DFT results

As$_3$Ga$_2$In$_2$Sb in #156, -1.6% uniaxial strain along [1-100] by r2SCAN50 -> volume per atom 25.8 Å^3/atom
C$_2$GeSi in #160, at 20 GPa by DFT (LDA) -> volume per atom 10.4 Å^3/atom